Computed values

Q: What does hybrid DFT (HSE06) give for trigonal VInCsCl6 (No. 149)?
A: The largest unsigned sphere-projected magnetic moment among vanadium sites is 2.49 μB.

Q: What does r2SCAN+rVV10 give for monoclinic InLaGeSe4 (No. 4)?
A: The electron density-of-states effective mass is 0.60 m_e, the conduction band effective density of states Nc at room temperature is 1.2e+19 cm⁻³, the splitting between the lowest and second-lowest conduction bands is 0.51 eV, the effective mass of a hole (m*h) is 0.79 m_e, the hole DOS effective mass is 2.1 m_e and the Nv at room temperature is 7.6e+19 cm⁻³.

Q: What does DFT (r2SCAN) give for orthorhombic Ag2SrF4 (No. 65)?
A: The E(VB) − E(VB−1) is 0.08 eV.

Task: estimate the DFT (r2SCAN) result for cubic AgOsLu2 (No. 225).
Answer: bare plasma frequency ωpl 5.32 eV, root-mean-square Fermi velocity 6.41 ×10⁵ m/s and ρλ 11.4 ×10⁻¹⁶ Ω m²

When Cs2Zn(SO4)2·6H2O (P21/c) is measured, the refractive index is 1.5022 (Tutton's salt, at 589 nm, least principal value) and the size of the birefringence is 0.0071 (monoclinic Tutton's salt, single crystal, at 589 nm).
Q: What does r2SCAN shifted to the HSE06 gap give for monoclinic Cs2Zn(SO4)2·6H2O (No. 14)?
A: The static refractive index n(0) is 1.52, the high-frequency dielectric constant ε∞ is 2.32, the optical constant n at 589 nm is 1.53, the zero-frequency electronic birefringence Δn(0) is 0.010, the Δn(589 nm) is 0.010 and the Abbe number (νd) is 80.

Q: What does DFT (r2SCAN) give for trigonal Pd3Rh2Sc4 (No. 164)?
A: The heat of formation is -0.88 eV/atom.

Q: What does hybrid DFT (HSE06) give for triclinic C4H5IN4O2 (No. 2)?
A: The calculated E_gap is 3.41 eV.

Q: What does r2SCAN+rVV10 give for tetragonal BiSn (No. 129)?
A: The imaginary part of the interband dielectric function at 3 eV is 21 and the imaginary part of the interband dielectric function at 5 eV is 3.9.

Task: estimate the r2SCAN+U result for rhombohedral MoWCr2Ba4O12 (No. 166).
Answer: ρ_calc 7.19 g cm⁻³

Task: estimate the DFT (r2SCAN) result for LiRhGeO4 (Imma).
Answer: elastic constant C11 290 GPa, elastic constant C12 74.4 GPa, elastic constant C13 96.0 GPa, elastic constant C22 226 GPa, elastic constant C23 118 GPa and elastic constant C33 238 GPa

Task: estimate the DFT (r2SCAN) result for orthorhombic Ga3Ir2Ba3 (No. 63).
Answer: reflectance at 450 nm 49 %, reflectance at 550 nm 51 %, reflectance at 633 nm 51 % and reflectance at 650 nm 52 %

Q: What does DFT (r2SCAN) give for orthorhombic AlLa3Ge2 (No. 62)?
A: The closest Al–Ge contact distance is 2.56 Å and the closest La–Ge contact distance is 3.14 Å.

Task: estimate the DFT (r2SCAN) result for Pd7Au3In (P1).
Answer: heat of formation -0.24 eV/atom

Task: estimate the r2SCAN+rVV10 result for Ba6BiSb2I3 (C2/m).
Answer: energy above hull (E_hull) 0.0 meV atom⁻¹, crystal binding energy relative to isolated atoms 3.79 eV/atom, ρ_calc 5.04 g cm⁻³ and energy of formation including the spin-orbit interaction -1.632 eV/atom

Task: estimate the DFT (r2SCAN) result for CaLa4Al2 (R-3m).
Answer: abs. cross section per particle volume (small sphere in water, 400–700 nm) 18 μm²/μm³ and abs. cross section per particle volume (small sphere in water, 700–1350 nm) 4.7 μm²/μm³

Task: estimate the DFT (r2SCAN) result for triclinic Y2As4O9 (No. 2).
Answer: atomic volume 14.8 Å3/atom